Formula	Symmetry	Case	Method	Remark	Result
gas-phase reaction BCl2(NHEt) → BHCl2 + HN=CHMe	-	-	ωB97M-V//PBE0-D3(BJ)	not checked against measurements	reaction enthalpy change, ΔH$_{rxn}$ (298 K) 223.5 kJ/mol; reaction Gibbs energy, Δ$_{r}$G, at T = 298 K and p = 1 bar 175 kJ/mol; reaction Gibbs energy, Δ$_{r}$G, at T = 500 K and p = 1 bar 140 kJ/mol; reaction Gibbs energy, Δ$_{r}$G, at T = 700 K and p = 1 bar 106 kJ/mol
amorphous form of InGaZnO$_{4}$	-	Zn atom (bonded to 4 O; 2.76 Å from the defect) at interstitial H (charge -1; as H on metal; nearest metals In at 1.9 Å, In at 2.2 Å, Ga at 2.6 Å, Ga at 2.6 Å and Zn at 2.8 Å)	LAK on r²SCAN geometries	such values missed their lab check; a learned potential made the glass; usually not the lowest form at this charge	nuclear quadrupole coupling constant C_Q of ⁶⁷Zn 23.4 MHz
gaseous SiMe(NH2)3	-	name: triamino(methyl)silane	PBE0-D3(BJ)//ωB97X-D3(BJ)	not checked against measurements	vertical ionisation energy (VIE) 8.76 eV; adiabatic ionization energy 8.21 eV
monoclinic HfO2	P21/c	Si migration by the interstitial mechanism, path: the lowest for long-range travel within one plane, charge +4	DFT-PBEsol	not checked against measurements	lowest eigenvalue of the saddle-point elastic dipole tensor relative to the orientation-averaged ground state (positive for lattice expansion) -18.2 eV; intermediate principal component of the activation elastic dipole, saddle point minus orientation-averaged ground state (positive if it expands the crystal) 5.6 eV; maximum eigenvalue of the elastic dipole difference P$_{saddle}$ − ⟨P$_{gs}$⟩, with ⟨ ⟩ the average over orientations (positive = expansive) 15.7 eV